Simulation summary

At the WC level, the (010) facet of GeSi₅ [Imm2, #44] (11.6 Å film, hydrogen-capped) (remark: doubtful: it includes the strain energy of another functional's geometry) shows a surface energy relative to the bulk and H2 molecules of 0.114 J/m².
According to PBE+D3, the (110) facet of CsKTe₃ [Cmc2₁, #36] (20.8 Å film) has an ionization potential of 4.29 eV.
At the r2SCAN level, AgLiS [I4/mmm, #139] shows a calculated band gap of 2.20 eV.
According to PBE, the (110) surface of Nb3Mo4 [C2/m] (9.2 Å film) has a calculated band gap of 0.00 eV.
According to r2SCAN, the (100) facet of alpha-SiZr (6.9 Å film) has a calculated band gap of 0.00 eV. Experimentally, bulk SiZr (B27, Pnma) has a band gap of 0 eV (metallic, no gap).
At the PET-OMAD-S+D3(BJ) (machine-learned potential) level, neutral H at an interstitial site (Hᵢ) in C₂HfSi [R3m, #160] (28-atom cell, from the pure elements) shows a formation energy of -0.35 eV.
At the PBEsol level, the (100) facet of MnNaSb [P4/nmm, #129] (10.8 Å film) (remark: not the ground state) shows a work function of 3.49 eV.
According to PBE, the (110) facet of CoFe₂Pd [P4/mmm, #123] (5.8 Å film) has a net magnetic moment of 1.98 μB per atom.
At the r2SCAN level, a neutral Al-on-Hf antisite (Al_Hf) in Al₄BaHf [R3m, #160] (under +1% of biaxial strain in the (111) plane, 24-atom cell) shows a density of states within about 0.4 eV of the Fermi level of 0.507 states/eV per atom.
At the PBE+D3(BJ) level, ZrTiSe4 [P2/m] (under +2.4% of biaxial strain in the (100) plane) shows a density of states within about 0.4 eV of the Fermi level of 0.243 states/eV per atom.
At the PET-OMat-S (machine-learned potential) level, Ag₂As₂S₃Se₂Te [Cm, #8] shows a formation energy of 0.02 eV per atom.
According to PBE, the (110) facet of fluorite-type H₂Lu [Fm3̄m, #225] (14.2 Å film) has a density of states within about 0.2 eV of the Fermi level of 0.223 states/eV per atom.
At the HSE06@PBE level, a neutral Cd-on-Zn antisite in Cd3ZnS3Se [R3m] (32-atom cell) shows a calculated widest gap near the Fermi level of 2.030 eV and a calculated gap between filled and empty levels of 2.030 eV.
At the r2SCAN level, the (001) facet of rock-salt CTa (4.5 Å film) shows a surface energy of 1.81 J/m². As measured, CTa (phase not stated) has a mean surface energy of 1.29 J/m² (1373 K).
According to revPBE, an Al dopant on a Ru site (Al_Ru) in FeSi-type RuSi [P2₁3, #198] (25% Al) has a calculated gap between filled and empty levels of 0.000 eV.
At the PBE level, the (101̄1) facet of P₃Sn₄ [R3̄m, #166] (6.9 Å film) shows a surface energy of 0.49 J/m².
At the LDA level, a neutral P self-interstitial (Pᵢ) in As₂GaIn₄P₃ [Cm, #8] (30-atom cell, from the pure elements) (remark: doubtful: it includes the strain energy of another functional's geometry) shows a formation energy of 2.56 eV.
According to MACE-MPA-0 (machine-learned potential), ordered Ba₁.₅Ca₁.₅Hg₂ [Amm2, #38] has a bulk modulus of 22 GPa.
At the PBEsol level, the (100) facet of ordered Hf₀.₅Zr₀.₅O₂ [P2₁, #4] (10.1 Å film) shows an ionization potential of 7.09 eV.
At the PET-OMat-S (machine-learned potential) level, the (11-20) surface of Cs3HBr2 [P-6m2] (9.8 Å film) shows a surface energy of 0.12 J/m².
At the PBEsol level, Mg4In8SbAs3 [Cm] (remark: doubtful) shows a density of states within about 0.4 eV of the Fermi level of 0.290 states/eV per atom.
At the PBEsol level, AlGaO₃ [R3̄, #148] shows a volume of 9.1 Å³ per atom.
According to PBE, body-centered cubic Au has a lattice constant a of 3.304 Å, a density of 18.13 g/cm³, a mean distance to the nearest neighbour of 2.861 Å and a shortest distance between two atoms of 2.861 Å. When Au (fcc, Fm-3m) is measured, the density is 19.32 g/cm³ (273 K).
At the r2SCAN level, the (100) facet of Ga₄Na [I4/mmm, #139] (8.4 Å film) (remark: doubtful) shows a density of states within about 0.2 eV of the Fermi level of 0.362 states/eV per atom.